Task: estimate the PET-OMAD-S (machine-learned potential) result for Zr2MoCu (Fm-3m).
Answer: frequency of the lowest Γ-point optical mode (negative values denote imaginary frequencies) 148.6 cm-1

Task: estimate the HSEsol result for Pd4AuSn (C2/m) (-1.5% uniaxial strain along [001]).
Answer: density of states N(E) averaged over approximately E_F ± 0.2 eV 0.296 states/eV per atom, E_strain 1.237 meV per atom and uniaxial stress σ (positive in tension) -1.854 GPa

Task: estimate the PET-OMAD-S (machine-learned potential) result for GaInNAs (Pmn21).
Answer: formation enthalpy -0.1 eV/atom

Q: What does PET-OMat-S (machine-learned potential) give for NaAlTe2 (P-3m1)?
A: The cell volume per atom is 28 Å³/atom.

Q: What does HSE06 hybrid DFT give for ordered SrLiSi0.5Ge0.5 (P4mm)?
A: The density of states N(E) averaged over approximately E_F ± 0.2 eV is 0.565 states/eV per atom.

Q: What does MACE-MPA-0 (machine-learned potential) give for Hf2Ir (P4/mmm)?
A: The shear modulus (VRH average) is 41.10 GPa, the VRH Young's modulus is 113.4 GPa, the elastic stiffness c11 is 195.9 GPa, the elastic stiffness c12 is 148.2 GPa, the elastic stiffness c13 is 135.7 GPa and the elastic stiffness c33 is 187.0 GPa.

Q: What does r2SCAN meta-GGA give for RuPt5 (C2/m) (remark: without LO-TO splitting)?
A: The highest-frequency Γ mode without LO–TO splitting is 202 cm-1.

Task: estimate the DFT (PBEsol) result for BaCu3B2 (P6/mmm).
Answer: bulk modulus K 131 GPa

Q: What does HISS give for LiLu2RuO6 (P2_1/c) (-2.4% uniaxial strain along [010], other dimensions held)?
A: The magnetic moment per atom is 0.3 μB per atom.

Q: What does BEEF-vdW give for MgHgIrCu3 (R3m)?
A: The cell volume per atom is 16 Å³/atom.

Task: estimate the SevenNet-l3i5 (machine-learned potential) result for Pt3Pd2 (P-3m1).
Answer: elastic stiffness c44 46.50 GPa, Poisson's ratio (Voigt–Reuss–Hill average) 0.373, isotropic aggregate V_P 3.992 km/s, transverse elastic wave velocity in the polycrystal 1.796 km/s and Debye temperature from elastic constants 241.2 K

Task: estimate the DFT (PBEsol) result for YMoN3 (Ama2) (+0.75% biaxial strain in the (010) plane).
Answer: E_strain 1.213 meV per atom and mean in-plane normal stress in the tension-positive convention 1.803 GPa

Q: What does DFT (PBEsol) give for Si (Pbam)?
A: The frequency of the lowest Γ-point optical mode (negative values denote imaginary frequencies) is 88.84 cm-1, the lattice thermal conductivity (κ_xx + κ_yy + κ_zz)/3 at room temperature is 49.00 W m-1 K-1 and the κ_l,avg (300 K, no isotope scattering) is 50.35 W m-1 K-1.
Measurements on Si (Fd-3m) find a thermal conductivity of 150 W/(m K) (bulk).

Q: What does PET-OMAD-S (machine-learned potential) give for Ga6Sb3SeS2 (C2/m)?
A: The formation enthalpy is -0.1 eV/atom.

Q: What does HSE06 hybrid DFT give for La2Mn2O3Te2 (I4/mmm)?
A: The cell volume per atom is 20 Å³/atom.

Q: What does r2SCAN meta-GGA give for ordered Mg0.8Zn0.2O (R-3m) (-0.8% biaxial strain in the (0001) plane)?
A: The lattice thermal conductivity (κ_xx + κ_yy + κ_zz)/3 at room temperature is 16.17 W m-1 K-1, the κ_L (⊥ c, 300 K) is 20.62 W m-1 K-1, the κ_ph ∥ c at room temperature is 7.287 W m-1 K-1 and the κ_l,avg (300 K, no isotope scattering) is 17.22 W m-1 K-1.

Task: estimate the HSE12s result for BeZnTe2 (P-4m2) (+1.6% uniaxial strain along [110]).
Answer: calculated electronic band gap 2.6 eV

Task: estimate the AM05 result for LaAlS2 (Pmn2_1) (remark: doubtful).
Answer: m_e* 0.95 m₀

Q: What does DFT (PBEsol) give for Ga3B2As5 (Imm2) (remark: without LO-TO splitting)?
A: The highest-frequency Γ mode without LO–TO splitting is 605 cm-1.

Task: estimate the DFT (PBEsol) result for Ag2Cu (P6_3/mmc).
Answer: ρλ along the c-axis 8.452 10⁻¹⁶ Ω m²

Q: What does SevenNet-l3i5 (machine-learned potential) give for Ag2HfCl2Br4 (C2/m) (remark: without LO-TO splitting)?
A: The highest-frequency Γ mode without LO–TO splitting is 282 cm-1.

Task: estimate the optB88-vdW result for CsSrSb (P4/nmm).
Answer: formation enthalpy -1.0 eV/atom

Task: estimate the optB88-vdW result for ordered Cd0.5Hg0.5S0.25Se0.25Te0.5 (Amm2).
Answer: formation enthalpy -0.4 eV/atom

Q: What does r2SCAN meta-GGA give for Cr2Mn (Cmcm) (+1.6% biaxial strain in the (010) plane)?
A: The maximum distance from Mn to its first-shell neighbors is 2.853 Å and the strain component in the direction normal to (010) is -1.341 %.

Task: estimate the rSCAN result for MgIn2GeN4 (I-42m).
Answer: calculated electronic band gap 1.3 eV

Q: What does HSE06 hybrid DFT give for ZnN6 (C2) (-2.4% biaxial strain in the (001) plane)?
A: The calculated electronic band gap is 4.8 eV.

Task: estimate the r2SCAN meta-GGA result for Mn3Pd2 (P4/mmm) (remark: not the ground state; doubtful: it relaxed to a cell whose proportions differ from the given one's by over 8%).
Answer: frequency of the lowest Γ-point optical mode (negative values denote imaginary frequencies) 67.01 cm-1

Task: estimate the DFT (PBEsol) result for MgCu3In2 (P-3m1).
Answer: formation enthalpy 0.0 eV/atom

Task: estimate the PET-OMat-S (machine-learned potential) result for NiPd3In2 (P-3m1).
Answer: frequency of the lowest Γ-point optical mode (negative values denote imaginary frequencies) 50.44 cm-1

Q: What does HISS+SOC give for NaLuRuH6 (F-43m) (+2.25% shear strain between [110] and [001])?
A: The calculated electronic band gap is 4.7 eV.

Task: estimate the DFT-LDA result for Pb2GeSe2Te (P3m1).
Answer: frequency of the lowest Γ-point optical mode (negative values denote imaginary frequencies) 47.91 cm-1

Q: What does HSE06 hybrid DFT give for TaWInC (P-6m2) (remark: without LO-TO splitting)?
A: The highest-frequency Γ mode without LO–TO splitting is 699 cm-1.